Calculated properties

* bare, unpassivated (100) MgO, surface Mg atom (bonded to 5 O, and to N of the adsorbate; 0.1 Å above the adsorbate-free surface's top heavy atom) beside intact adsorbed SiH3(NMe2), coverage 0.71 per nm²: r²SCAN on r²SCAN+rVV10 geometries Q_Bader of Mg (ground state) 1.68 e, Q_Bader of Mg (final state, incl. core-hole charge) 2.25 e